Computed values

[B2GP-PLYP-D3(BJ)//ωB97X-D3(BJ)] gas-phase dissociative electron attachment e⁻ + Zr(GeH3)(NMe2)3 → Zr(GeH3)(NMe2)2 + NMe2⁻ (remark: not checked against measurements): thermochemical threshold energy at 0 K = 3.71 eV
[B2GP-PLYP-D3(BJ)//ωB97X-D3(BJ)] the gas-phase dissociative ionization e⁻ + NbF4(OtBu) → NbF4 + OtBu⁺ (rearranged) + 2 e⁻ (remark: not checked against measurements): thermochemical threshold energy at 0 K = 10.12 eV
[CCSD(T)//ωB97X-D3(BJ)] gas-phase dissociative ionization e⁻ + AsCl2(NHtBu) → AsCl2 + NHtBu⁺ (rearranged) + 2 e⁻ (remark: not checked against measurements): thermochemical threshold energy at 0 K = 7.91 eV
[PBE0-D3(BJ)//ωB97X-D3(BJ)] gas-phase dissociative electron attachment e⁻ + PtHMe(cod) → PtMe(cod)⁻ (rearranged) + H, cod: 1,5-cyclooctadiene (remark: not checked against measurements): thermochemical threshold energy at 0 K = 2.26 eV
[ωB97M-V//ωB97X-D3(BJ)] gas-phase dissociative ionization e⁻ + La(SiMe3)Cl2 → La(SiMe3)Cl⁺ (rearranged) + Cl + 2 e⁻ (remark: not checked against measurements): thermochemical threshold energy at 0 K = 10.65 eV
[CCSD(T)//ωB97X-D3(BJ)] the gas-phase dissociative ionization e⁻ + MnBr(CO)3 → Mn(CO)3 + Br⁺ + 2 e⁻ (remark: not checked against measurements; some of this molecule's thresholds have a large triples correction; spin-contaminated): thermochemical threshold energy at 0 K = 15.66 eV
[CCSD(T)//ωB97X-D3(BJ)] gas-phase ion-pair formation e⁻ + Ga(MeCp)Me → GaMe⁺ + MeCp⁻ + e⁻ (remark: not checked against measurements): thermochemical threshold energy at 0 K = 7.43 eV
[CCSD(T)//ωB97X-D3(BJ)] gas-phase dissociative electron attachment e⁻ + MgCpCl → MgCp⁻ + Cl (remark: not checked against measurements): thermochemical threshold energy at 0 K = 3.93 eV
[PBE0-D3(BJ)//ωB97X-D3(BJ)] the gas-phase dissociative electron attachment e⁻ + SbCl2(OiPr) → SbCl(OiPr) + Cl⁻ (remark: not checked against measurements): thermochemical threshold energy at 0 K = 0.03 eV
[PBE0-D3(BJ)//ωB97X-D3(BJ)] gas-phase dissociative electron attachment e⁻ + CrO2(NEtMe)2 → CrO(NEtMe)2 + O⁻ (remark: not checked against measurements; the double hybrid and the other functionals disagree): thermochemical threshold energy at 0 K = 3.30 eV
[PBE0-D3(BJ)//ωB97X-D3(BJ)] gas-phase dissociative electron attachment e⁻ + SbMe2Ph → SbMePh⁻ + CH3 (remark: not checked against measurements): thermochemical threshold energy at 0 K = 1.19 eV
[ωB97M-V//ωB97X-D3(BJ)] the gas-phase dissociative electron attachment e⁻ + Cu(acac)(C2Me2) → Cu(C2Me2)⁻ (as loosely held pieces) + acac, C2Me2: 2-butyne, acac: acetylacetonato (remark: not checked against measurements): thermochemical threshold energy at 0 K = 3.70 eV